Simulation summary

r²SCAN+rVV10 run on Zr-doped anatase TiO2 (5 Zr replacing Ti per 8 f.u.), SQS, no configurational averaging, zero stress, space group: P2, axes: ideal anatase cell, a ≤ b (remark: not checked against measurements) finished: lattice constant a = 3.916 Å, b-axis lattice constant = 3.916 Å, c = 10.291 Å, Vf.u. = 39.46 Å^3, maximum deviation of the cell angles from 90° = 0.3 deg
transition-state theory on optB88-vdW//r²SCAN+rVV10 run on bare W(110), reaction [C2H3O2]* + Mo(CO)6 → [C2H3O2]Mo(CO)5* + CO at a full inhibitor layer of acetic acid (bound by AcOH → C2H3O2* + ½ H2; 7.4 per nm²), 1.48 nm² cell, gas at 10 Pa (remark: not checked against measurements; with estimated vibrations) finished: lg(r_net / s⁻¹) per site, competing pathways excluded, T = 150 °C = -12.5, lg(r_net / s⁻¹) per site, competing pathways excluded, T = 250 °C = -10.6, lg(r_net / s⁻¹) per site, competing pathways excluded, T = 350 °C = -9.3
ωB97M-V/SMD//B3LYP-D4 run on third intermediate in the aqueous cleavage of the Si-N bond of Si(NH2)3-NHSi(NH2)3 (a cluster model of silicon nitride) by water (helped by H3PO4), 3 further explicit waters, etchant at 1 mol/L, associative path; at this point: adduct finished: Wiberg index of the scissile Si–N bond to the leaving group = 0.41, IAO charge on the central Si atom = 1.74 e, IAO charge q(N) of the leaving atom = -0.94 e, Wiberg bond index (WBI) for the new Si-O bond = 0.71
r²SCAN run on reduced-density amorphous InGaZnO4 (ρ = 4.75 g cm⁻³), In atom (bonded to 6 O; 2.78 Å from the defect) at interstitial H (charge +1; as a hydroxyl; nearest metals In at 2.8 Å, In at 2.8 Å, Ga at 2.8 Å, In at 2.9 Å and Ga at 2.9 Å) (remark: such values missed their lab check, which had only other elements; a learned potential made the glass) finished: C_Q (e²qQ/h) of ¹¹⁵In = 219 MHz, quadrupolar asymmetry parameter ηQ = 0.67
PBEsol ΔSCF on r²SCAN+rVV10 geometries run on OH- and H-passivated Si(100)-2×1 (one of each per dimer, OH lining one side of the row and H the other), F atom (bonded to Si of the surface; accepting an H bond from O) of reacted NF3 (split into N (on Si) and 3 × F (on Si)), adsorption density 0.85 nm⁻² (remark: other products may be lower) finished: F 1s XPS peak position on a binding-energy scale zeroed at the adsorbate-free surface's vacuum level and calibrated with one measured line = 689.42 eV
LAK on r²SCAN geometries run on a-InGaZnO (In:Ga:Zn = 1:1:2), O atom (bonded to 2 In and 1 Ga; 3.54 Å from the defect) at interstitial H (charge -1; as a hydroxyl; nearest metals Ga at 2.4 Å, In at 2.7 Å, In at 2.8 Å, Zn at 3.0 Å and In at 3.0 Å) (remark: such values missed their lab check; a learned potential made the glass; it may ionize in a larger cell; metals trap two of the electrons, and in HSE06 such forms are almost never as stable as charge +1; includes a lasting rearrangement of the glass) finished: oxygen-17 quadrupolar coupling C_Q = 3.46 MHz
r²SCAN+rVV10 run on one molecule of H2S on a suspended monolayer h-BN membrane lacking one nitrogen atom and the three atoms bonded to it (all 6 pore-rim atoms replaced by oxygen), at the maximum of the minimum-energy path through the sheet finished: 7th highest harmonic vibrational frequency of the guest with the sheet fixed = 206 1/cm, 8th highest harmonic vibrational frequency of the guest with the sheet fixed = 173 1/cm, frozen-sheet imaginary wave number ν̃‡ along the reaction coordinate = 115 1/cm
r²SCAN+rVV10//rev-vdW-DF2 run on Ru(CH3C(CH)C(CH2)CH3)/Ru(0001) (remark: the same calculation in rev-vdW-DF2 missed its lab check) finished: formation energy E_f with respect to solid ruthenium and gaseous CH4 and H2 = 5.58 eV